DFT results

ordered Sc<sub>0.5</sub>In<sub>0.5</sub>N (C2/c, No. 15), neutral vacancy on the N sublattice (next to 4 In and 2 Sc), 32 atoms per supercell, pure elements as reference
functional: r2SCAN
defect formation enthalpy ΔH<sub>f</sub>: 2.69 eV

MgV4AlC2 (P-6m2), neutral Al-on-V antisite (site 1 of 2), 32-atom cell, from the pure elements
functional: optB88-vdW
remark: doubtful: it includes the strain energy of another functional's geometry
defect formation enthalpy ΔH<sub>f</sub>: 1.42 eV

GaPOS3 (P1), neutral P-on-Ga antisite, 36-atom cell, from the pure elements
functional: optPBE-vdW
remark: doubtful: it includes the strain energy of another functional's geometry
defect formation enthalpy ΔH<sub>f</sub>: 2.85 eV

Ta<sub>2</sub>MoSi<sub>2</sub>C<sub>5</sub> (P3m1, No. 156), neutral C-on-Mo antisite, 40 atoms per supercell, pure elements as reference
functional: HSE06
remark: doubtful: it includes the strain energy of another functional's geometry
defect formation enthalpy ΔH<sub>f</sub>: 2.33 eV

CsHSe (R3m, No. 160), neutral H self-interstitial, 36 atoms per supercell, pure elements as reference
functional: HSE06
defect formation enthalpy ΔH<sub>f</sub>: 1.35 eV

Sr<sub>2</sub>AuZn<sub>3</sub> (Fmmm, No. 69), neutral vacancy on the Zn sublattice (site 1 of 2), 36 atoms per supercell, pure elements as reference
functional: PBEsol
defect formation enthalpy ΔH<sub>f</sub>: 0.64 eV

Sr<sub>2</sub>Au (I4/mcm, No. 140), neutral N in an interstitial position, 24-atom simulation cell, Au-rich chemical potentials
functional: r2SCAN
defect formation enthalpy ΔH<sub>f</sub>: -1.38 eV

Ga<sub>7</sub>AlP<sub>4</sub>As<sub>4</sub> (R3m, No. 160), neutral vacancy on the As sublattice (site 1 of 4), 48 atoms per supercell, pure elements as reference
functional: r2SCAN+D3(BJ)
remark: doubtful: it includes the strain energy of another functional's geometry
defect formation enthalpy ΔH<sub>f</sub>: 3.77 eV

Ba<sub>2</sub>Pd<sub>3</sub>AgSb<sub>4</sub> (P-4m2, No. 115), neutral Ag self-interstitial, 30 atoms per supercell, pure elements as reference
functional: SevenNet-0 (machine-learned potential)
defect formation enthalpy ΔH<sub>f</sub>: 1.10 eV

Ga7As2Sb5 (I-4m2), neutral Sb vacancy (site 2 of 3), 28-atom cell, from the pure elements
functional: PBEsol
defect formation enthalpy ΔH<sub>f</sub>: 2.69 eV

Ir<sub>3</sub>Ni (P4/mmm, No. 123), neutral vacancy on the Ir sublattice (next to 12 Ir), 32-atom simulation cell, Ir-rich chemical potentials
functional: PET-OMat-S (machine-learned potential)
defect formation enthalpy ΔH<sub>f</sub>: 1.69 eV

Zr2TiS6 (P-3m1), neutral S vacancy (site 1 of 3), 36-atom cell, from the pure elements
functional: BEEF-vdW
remark: doubtful: it includes the strain energy of another functional's geometry
defect formation enthalpy ΔH<sub>f</sub>: 1.91 eV